First-principles data

formula; case; method; remark; leading-edge position of the O K-edge XAS at σ_abs = 0.25 Mb [eV]; center of gravity of the O K-edge absorption from 528 to 548 eV [eV]; O K-edge XAS peak position (1st of 2 peaks) [eV]; absorption peak position E_peak at the O K edge (peak 2 of 2) [eV]
low-density a-InGaZnO4 (ρ = 5.53 g/cm³); O atom (neighbours Ga at 1.81 Å (which has 4 O), In at 2.09 Å (5 O), In at 2.15 Å (5 O), Zn at 2.37 Å (5 O)), pristine, quenched model 8, 1 eV broadening, energies calibrated against the measured ZnO peak; r2SCAN with a full core hole; "such values missed their lab check; a learned potential made the glass"; 532.34; 538.74; 533.7; 536.4